Relaxed structures from a DFT study of H on Se's site in MgZn3Se4 (P-43m)

They can include metastable forms and reference structures, such as a clean host or a free molecule. Learned potentials proposed many of the starting structures, and made any amorphous part.

A periodic cell (HMg6Se23Zn18, charge -1), relaxed in HSE06:
48
Lattice="-5.7376 -5.7376 5.7376 -5.7376 5.7376 5.7376 -5.7376 0 -11.4751" pbc="T T T"
Se -7.153 -1.388 -9.971
Zn -8.658 -0.133 -8.456
Se -7.301 1.429 -7.104
Se -9.938 -1.668 -6.993
Mg -5.673 -0.048 -5.802
Mg -11.435 -0.053 -5.731
Zn -8.625 2.921 -5.685
Mg -11.313 -5.412 -5.392
Zn -8.475 -3.509 -5.249
Se -7.147 -1.52 -4.323
Se -10.005 1.464 -4.256
H -11.234 -4.093 -4.054
Zn -11.723 -2.988 -2.953
Zn -8.571 -0.067 -2.938
Zn -2.782 0.016 -2.838
Zn -14.362 0.078 -2.784
Zn -11.402 2.95 -2.839
Se -9.862 4.475 -1.68
Se -10.006 -1.641 -1.645
Se -7.196 1.448 -1.498
Se -12.822 1.475 -1.479
Se -4.21 -1.429 -1.434
Se -15.795 -1.313 -1.309
Zn -8.563 -2.911 -0.072
Mg -11.35 -0.088 -0.125
Zn -8.599 2.983 -0.129
Mg -5.715 0.037 0.031
Se -9.943 -4.309 1.447
Se -12.818 -1.485 1.411
Se -9.963 1.504 1.374
Se -7.196 -1.474 1.452
Se -7.156 4.286 1.453
Se -4.257 1.463 1.569
Zn -14.225 0.439 2.274
Zn -11.43 -2.904 2.838
Zn -8.584 0.042 2.829
Zn -5.717 -2.817 2.944
Zn -11.399 2.911 2.87
Zn -5.7 2.944 2.949
Se -9.983 -1.463 4.248
Se -12.871 1.462 4.204
Se -7.171 1.472 4.296
Se -7.146 -4.268 4.355
Mg -11.431 0.029 5.72
Zn -8.616 -2.874 5.764
Zn -8.536 2.909 5.784
Se -7.305 -1.386 7.221
Se -10.002 1.522 7.224

A periodic cell (HMg6Se23Zn18, net moment 1 μB), relaxed in HSE06 with forces of up to 0.22 eV/Å left:
48
Lattice="-5.7376 -5.7376 5.7376 -5.7376 5.7376 5.7376 -5.7376 0 -11.4751" pbc="T T T"
Se -7.069 -1.297 -10.077
Zn -8.575 -0.001 -8.608
Se -7.257 1.474 -7.133
Zn -8.754 -3.114 -5.834
Zn -8.673 2.906 -5.751
Mg -11.46 0.003 -5.744
Mg -5.811 -0.023 -5.684
Mg -11.176 -5.275 -5.494
Se -7.294 -1.592 -4.32
Se -9.992 1.466 -4.275
H -10.834 -4.165 -3.964
Zn -11.559 -3.031 -2.962
Zn -11.464 2.915 -2.957
Zn -8.605 -0.067 -2.896
Zn -14.316 -0.004 -2.854
Zn -5.7 2.834 -2.871
Zn -2.804 0.009 -2.821
Se -10.049 -1.574 -1.561
Se -4.263 -1.44 -1.465
Se -7.209 1.447 -1.488
Se -12.846 1.47 -1.548
Se -7.159 -4.24 -1.438
Se -15.784 -1.307 -1.358
Se -10.022 4.282 -1.431
Mg -11.413 -0.007 -0.082
Zn -8.656 -2.86 0.002
Mg -5.714 0.044 0.018
Zn -8.572 2.857 0.024
Se -12.882 -1.47 1.424
Se -7.215 -1.448 1.432
Se -9.995 -4.317 1.474
Se -9.991 1.454 1.453
Se -4.255 1.512 1.497
Se -7.163 4.303 1.462
Zn -11.451 2.898 2.822
Zn -5.744 -2.842 2.853
Zn -8.572 0.021 2.881
Zn -5.688 2.95 2.927
Zn -14 -0.296 3.18
Se -4.274 -1.457 4.246
Se -7.135 -4.252 4.323
Se -10.016 -1.44 4.262
Se -7.169 1.508 4.277
Zn -8.599 -2.847 5.719
Zn -8.515 2.967 5.75
Mg -11.389 0.056 5.79
Se -7.202 -1.461 7.192
Se -9.928 1.542 7.218

A periodic cell (HMg6Se23Zn18, charge -3), relaxed in HSE06 with forces of up to 0.27 eV/Å left:
48
Lattice="-5.7376 -5.7376 5.7376 -5.7376 5.7376 5.7376 -5.7376 0 -11.4751" pbc="T T T"
Se -7.137 -1.331 -10.034
Se -7.288 1.441 -7.128
H -10.007 -3.976 -6.166
Mg -5.879 -0.115 -5.72
Zn -8.621 2.857 -5.671
Mg -11.187 -5.234 -5.402
Zn -8.63 -3.906 -5.195
Se -7.35 -1.64 -4.3
Se -4.297 1.372 -4.277
Se -12.928 -1.489 -4.231
Se -10.049 1.457 -4.215
Zn -11.325 -3.63 -3.227
Zn -8.681 -0.134 -2.857
Zn -5.756 2.784 -2.889
Zn -5.815 -2.844 -2.827
Zn -14.275 -0.028 -2.8
Zn -2.848 0.011 -2.825
Zn -11.472 2.959 -2.844
Se -10.083 -1.655 -1.544
Se -12.805 1.427 -1.473
Se -7.268 1.422 -1.45
Se -9.967 4.423 -1.529
Se -7.168 -4.279 -1.366
Se -4.291 -1.443 -1.42
Se -15.781 -1.354 -1.303
Zn -8.675 2.93 -0.057
Zn -8.645 -2.864 -0.003
Mg -11.451 -0.139 -0.032
Mg -5.764 0.034 0.056
Se -10.063 1.491 1.448
Se -12.906 -1.535 1.518
Se -7.253 -1.453 1.488
Se -4.295 1.56 1.463
Se -7.203 4.262 1.488
Zn -14.426 0.453 2.543
Zn -2.922 0.026 2.888
Zn -8.636 0.058 2.866
Zn -5.728 -2.804 2.972
Zn -5.694 2.947 2.98
Se -7.198 -4.275 4.315
Se -10.047 -1.453 4.25
Se -4.299 -1.376 4.264
Se -7.237 1.52 4.303
Zn -8.566 -2.787 5.733
Mg -11.431 0.017 5.812
Mg -5.77 -0.015 5.75
Zn -8.576 2.937 5.837
Se -9.99 1.501 7.29

A periodic cell (HMg6Se23Zn18, charge -2, net moment 1 μB), relaxed in HSE06:
48
Lattice="-5.7376 -5.7376 5.7376 -5.7376 5.7376 5.7376 -5.7376 0 -11.4751" pbc="T T T"
Se -7.105 -1.364 -10.041
Zn -8.552 0.054 -8.622
Se -7.243 1.443 -7.098
Zn -8.649 -2.968 -5.978
Mg -5.829 -0.087 -5.661
Mg -11.508 -0.045 -5.682
Zn -8.593 2.926 -5.698
H -9.793 -4.021 -5.575
Mg -11.146 -5.299 -5.342
Se -7.339 -1.623 -4.286
Se -10.002 1.45 -4.269
Se -12.871 -1.577 -4.211
Se -4.307 1.44 -4.241
Zn -11.179 -3.64 -3.08
Zn -14.295 -0.087 -2.895
Zn -11.431 2.904 -2.881
Zn -5.826 2.897 -2.913
Zn -8.694 -0.108 -2.845
Zn -2.848 0.016 -2.821
Se -12.84 1.412 -1.557
Se -10.1 -1.64 -1.54
Se -4.297 -1.478 -1.457
Se -7.242 1.412 -1.475
Se -7.268 -4.316 -1.442
Se -10.031 4.241 -1.373
Se -15.778 -1.339 -1.336
Zn -8.635 -2.87 -0.008
Mg -11.505 -0.136 -0.021
Mg -5.742 0.014 0.035
Zn -8.637 2.82 0.027
Se -7.231 -1.467 1.486
Se -10.056 1.401 1.48
Se -4.279 1.524 1.482
Se -7.206 4.251 1.495
Se -13.062 -1.366 1.56
Zn -14.888 0.374 2.756
Zn -5.755 -2.89 2.895
Zn -8.63 -0.005 2.91
Zn -11.548 2.803 2.901
Zn -5.694 2.941 2.967
Se -4.294 -1.383 4.185
Se -7.142 -4.313 4.348
Se -10.044 -1.487 4.287
Se -7.198 1.476 4.3
Zn -8.549 -2.837 5.743
Mg -11.491 0.018 5.756
Zn -8.56 2.921 5.784
Se -9.984 1.472 7.22

A periodic cell (HMg6Se23Zn18, charge +1), relaxed in DD-RSH-CAM with forces of up to 0.25 eV/Å left:
48
Lattice="-5.7376 -5.7376 5.7376 -5.7376 5.7376 5.7376 -5.7376 0 -11.4751" pbc="T T T"
Se -7.174 -1.4 -9.974
Se -7.214 1.456 -7.193
Zn -8.273 -2.545 -6.08
Zn -8.632 2.898 -5.773
Mg -11.507 0.019 -5.69
Mg -5.711 0.07 -5.704
Mg -11.462 -5.469 -5.477
Se -7.161 -1.461 -4.259
Se -9.979 1.458 -4.296
H -10.792 -4.209 -4.212
Zn -11.512 -3.069 -3.068
Zn -8.63 -0.018 -2.856
Zn -5.694 2.828 -2.868
Zn -11.435 2.862 -2.931
Zn -2.818 -0.016 -2.818
Se -10.049 -1.601 -1.602
Se -7.16 -4.249 -1.457
Se -4.28 -1.452 -1.45
Se -12.873 1.43 -1.485
Se -7.198 1.449 -1.47
Se -10.032 4.268 -1.427
Se -15.808 -1.29 -1.289
Mg -11.382 -0.06 -0.064
Zn -8.628 -2.848 -0.013
Mg -5.722 0.029 0.027
Zn -8.566 2.849 0.039
Se -12.878 -1.484 1.414
Se -7.195 -1.461 1.443
Se -9.978 1.408 1.438
Se -9.947 -4.285 1.486
Se -4.3 1.53 1.5
Se -7.165 4.298 1.468
Zn -5.766 -2.899 2.844
Zn -11.392 2.833 2.837
Zn -8.567 -0.011 2.892
Zn -2.916 0.032 2.872
Zn -5.712 2.961 2.96
Zn -13.985 -0.34 3.192
Se -7.181 -4.251 4.332
Se -4.338 -1.451 4.283
Se -10.037 -1.437 4.271
Se -7.177 1.485 4.293
Zn -8.633 -2.831 5.734
Zn -8.564 2.918 5.738
Mg -11.419 0.041 5.784
Se -7.225 -1.458 7.221
Se -9.961 1.504 7.218
Zn -8.643 -0.017 8.636

A periodic cell (HMg6Se23Zn18, charge -1), relaxed in DD-RSH-CAM:
48
Lattice="-5.7376 -5.7376 5.7376 -5.7376 5.7376 5.7376 -5.7376 0 -11.4751" pbc="T T T"
Se -7.148 -1.383 -9.977
Zn -8.659 -0.139 -8.451
Se -7.294 1.422 -7.098
Se -9.938 -1.672 -6.973
Mg -5.668 -0.043 -5.803
Mg -11.432 -0.053 -5.728
Zn -8.621 2.927 -5.683
Mg -11.327 -5.416 -5.398
Zn -8.506 -3.483 -5.266
Se -7.136 -1.511 -4.34
Se -10.008 1.458 -4.262
H -11.258 -4.108 -4.075
Zn -11.721 -2.987 -2.953
Zn -8.564 -0.068 -2.942
Zn -2.779 0.013 -2.839
Zn -14.36 0.084 -2.78
Zn -11.398 2.952 -2.84
Se -9.861 4.492 -1.679
Se -10.006 -1.64 -1.643
Se -7.191 1.44 -1.489
Se -12.813 1.477 -1.471
Se -4.217 -1.423 -1.425
Se -15.802 -1.301 -1.298
Zn -8.557 -2.916 -0.072
Mg -11.351 -0.09 -0.129
Zn -8.601 2.986 -0.133
Mg -5.714 0.038 0.034
Se -9.946 -4.316 1.442
Se -12.808 -1.474 1.413
Se -7.187 -1.468 1.447
Se -9.969 1.498 1.361
Se -7.148 4.286 1.445
Se -4.26 1.452 1.57
Zn -14.249 0.43 2.293
Zn -11.429 -2.905 2.842
Zn -8.587 0.044 2.827
Zn -5.715 -2.819 2.945
Zn -11.399 2.91 2.868
Zn -5.697 2.946 2.954
Se -12.863 1.449 4.209
Se -9.987 -1.456 4.257
Se -7.162 1.461 4.301
Se -7.142 -4.274 4.357
Mg -11.43 0.029 5.721
Zn -8.617 -2.878 5.767
Zn -8.533 2.907 5.783
Se -7.298 -1.376 7.213
Se -10.007 1.515 7.217

A periodic cell (HMg6Se23Zn18, charge -2, net moment 1 μB), relaxed in DD-RSH-CAM:
48
Lattice="-5.7376 -5.7376 5.7376 -5.7376 5.7376 5.7376 -5.7376 0 -11.4751" pbc="T T T"
Se -7.099 -1.36 -10.049
Zn -8.545 0.061 -8.624
Se -7.234 1.446 -7.087
Zn -8.651 -2.971 -5.971
Mg -5.829 -0.088 -5.661
Mg -11.507 -0.042 -5.681
Zn -8.593 2.933 -5.693
H -9.817 -4.041 -5.604
Mg -11.165 -5.298 -5.358
Se -7.334 -1.618 -4.287
Se -10.006 1.445 -4.275
Se -12.855 -1.57 -4.21
Se -4.319 1.434 -4.247
Zn -11.198 -3.624 -3.092
Zn -14.293 -0.084 -2.889
Zn -11.429 2.908 -2.882
Zn -5.828 2.898 -2.908
Zn -8.699 -0.108 -2.843
Zn -2.851 0.016 -2.825
Se -10.117 -1.638 -1.538
Se -4.304 -1.475 -1.451
Se -12.829 1.407 -1.547
Se -7.236 1.403 -1.471
Se -7.256 -4.329 -1.43
Se -10.027 4.255 -1.371
Se -15.786 -1.328 -1.325
Zn -8.64 -2.874 -0.011
Mg -11.506 -0.135 -0.02
Mg -5.741 0.014 0.034
Zn -8.633 2.819 0.026
Se -7.226 -1.462 1.476
Se -10.061 1.393 1.471
Se -4.286 1.518 1.476
Se -7.199 4.254 1.49
Se -13.057 -1.35 1.563
Zn -14.868 0.38 2.749
Zn -5.754 -2.892 2.895
Zn -8.63 -0.006 2.911
Zn -11.547 2.798 2.903
Zn -5.692 2.941 2.973
Se -4.298 -1.374 4.193
Se -7.143 -4.321 4.344
Se -10.048 -1.485 4.297
Se -7.192 1.467 4.305
Zn -8.542 -2.842 5.748
Mg -11.487 0.014 5.761
Zn -8.559 2.918 5.785
Se -9.986 1.463 7.218

A periodic cell (HMg6Se23Zn18, charge -3), relaxed in DD-RSH-CAM with forces of up to 0.14 eV/Å left:
48
Lattice="-5.7376 -5.7376 5.7376 -5.7376 5.7376 5.7376 -5.7376 0 -11.4751" pbc="T T T"
Se -7.142 -1.328 -10.04
Zn -8.641 0.009 -8.555
Se -10.022 -1.389 -7.159
Se -7.257 1.463 -7.133
H -10.009 -4.079 -6.225
Mg -5.862 -0.097 -5.737
Zn -8.612 2.859 -5.679
Mg -11.208 -5.231 -5.418
Zn -8.656 -3.868 -5.233
Se -7.326 -1.615 -4.319
Se -4.305 1.368 -4.282
Se -12.956 -1.452 -4.22
Se -10.044 1.456 -4.225
Zn -11.374 -3.545 -3.293
Zn -8.668 -0.132 -2.869
Zn -5.743 2.782 -2.866
Zn -11.463 2.967 -2.859
Zn -5.814 -2.847 -2.842
Zn -14.306 0.002 -2.769
Zn -2.861 0.004 -2.822
Se -10.08 -1.65 -1.554
Se -12.79 1.447 -1.464
Se -9.957 4.437 -1.544
Se -7.164 -4.287 -1.37
Se -4.307 -1.449 -1.412
Se -7.251 1.407 -1.442
Se -15.798 -1.363 -1.295
Zn -8.663 2.935 -0.063
Zn -8.646 -2.872 -0.002
Mg -11.439 -0.134 -0.046
Mg -5.766 0.026 0.072
Se -10.055 1.487 1.434
Se -12.881 -1.528 1.51
Se -7.243 -1.456 1.499
Se -4.301 1.531 1.487
Se -7.199 4.261 1.493
Zn -14.386 0.417 2.517
Zn -8.639 0.055 2.871
Zn -5.726 -2.808 3.009
Zn -5.699 2.934 2.986
Se -7.225 -4.282 4.319
Se -10.048 -1.447 4.278
Se -7.238 1.505 4.321
Zn -8.575 -2.804 5.76
Mg -11.442 0.021 5.816
Mg -5.77 -0.013 5.767
Zn -8.586 2.934 5.844
Se -10.015 1.501 7.288

A periodic cell (HMg6Se23Zn18, net moment 1 μB), relaxed in DD-RSH-CAM:
48
Lattice="-5.7376 -5.7376 5.7376 -5.7376 5.7376 5.7376 -5.7376 0 -11.4751" pbc="T T T"
Se -7.061 -1.288 -10.078
Zn -8.58 -0.006 -8.607
Se -10.004 -1.461 -7.204
Se -7.249 1.459 -7.128
Zn -8.752 -3.133 -5.809
Zn -8.669 2.906 -5.754
Mg -11.457 0.004 -5.743
Mg -5.808 -0.027 -5.682
Mg -11.184 -5.284 -5.498
Se -7.293 -1.59 -4.335
Se -4.259 1.414 -4.265
Se -9.992 1.46 -4.279
H -10.834 -4.179 -3.945
Zn -11.561 -3.032 -2.96
Zn -11.462 2.918 -2.958
Zn -5.715 -2.836 -2.919
Zn -8.604 -0.066 -2.898
Zn -14.31 0.004 -2.852
Zn -5.704 2.837 -2.876
Zn -2.801 0.005 -2.819
Se -10.053 -1.574 -1.561
Se -4.271 -1.439 -1.457
Se -7.208 1.444 -1.486
Se -12.837 1.472 -1.535
Se -7.148 -4.235 -1.432
Se -15.784 -1.301 -1.356
Se -10.029 4.297 -1.438
Mg -11.412 -0.009 -0.084
Zn -8.655 -2.863 0.002
Mg -5.718 0.041 0.017
Zn -8.576 2.863 0.018
Se -12.883 -1.459 1.413
Se -7.211 -1.448 1.43
Se -9.997 1.45 1.444
Se -4.266 1.506 1.493
Se -7.154 4.306 1.454
Zn -5.737 -2.838 2.858
Zn -8.575 0.022 2.88
Zn -5.69 2.949 2.932
Zn -14.023 -0.259 3.15
Se -7.131 -4.252 4.321
Se -10.021 -1.439 4.265
Se -7.17 1.499 4.285
Zn -8.602 -2.852 5.72
Mg -11.389 0.056 5.786
Zn -8.511 2.971 5.753
Se -7.196 -1.456 7.185
Se -9.932 1.536 7.21

A periodic cell (HMg6Se23Zn18, atomic moments summing to 0.4 μB), relaxed in r2SCAN:
48
Lattice="-5.7376 -5.7376 5.7376 -5.7376 5.7376 5.7376 -5.7376 0 -11.4751" pbc="T T T"
Se -7.098 -1.304 -10.037
Zn -8.605 -0.004 -8.587
Se -7.287 1.464 -7.121
Zn -8.707 -3.014 -5.832
Mg -11.492 0 -5.714
Mg -5.819 -0.005 -5.66
Zn -8.69 2.903 -5.735
Mg -11.229 -5.275 -5.453
H -9.676 -4.127 -5.128
Se -7.307 -1.577 -4.296
Se -10.011 1.468 -4.249
Zn -11.552 -3.121 -3.007
Zn -5.742 -2.862 -2.899
Zn -8.646 -0.065 -2.86
Zn -11.487 2.904 -2.938
Zn -14.336 -0.002 -2.838
Zn -2.833 -0.005 -2.803
Zn -5.722 2.847 -2.844
Se -10.074 -1.591 -1.55
Se -4.29 -1.46 -1.453
Se -12.879 1.485 -1.522
Se -7.238 1.453 -1.471
Se -7.191 -4.243 -1.424
Se -10.051 4.265 -1.408
Se -15.798 -1.312 -1.345
Mg -11.44 -0.017 -0.068
Zn -8.673 -2.847 0.023
Mg -5.737 0.04 0.039
Zn -8.594 2.853 0.046
Se -10.004 -4.298 1.508
Se -12.921 -1.467 1.452
Se -7.234 -1.459 1.466
Se -10.012 1.447 1.474
Se -4.276 1.512 1.523
Se -7.186 4.293 1.491
Zn -5.768 -2.852 2.883
Zn -8.597 0.009 2.906
Zn -5.71 2.943 2.955
Zn -14.03 -0.313 3.22
Se -7.171 -4.256 4.33
Se -4.294 -1.457 4.268
Se -10.027 -1.449 4.292
Se -7.2 1.506 4.298
Zn -8.616 -2.86 5.751
Mg -11.418 0.049 5.806
Zn -8.54 2.968 5.771
Se -7.231 -1.473 7.222
Se -9.953 1.549 7.24
